Computed values

hcp-Ru STGB (10-12)[1-210] with P solute, 1 solute atom per 0.69 nm² by RPBE (remark: the same calculation in r2SCAN missed its lab check) -> E_seg,min (from a bulk Ru substitutional site, negative if bound) -1.41 eV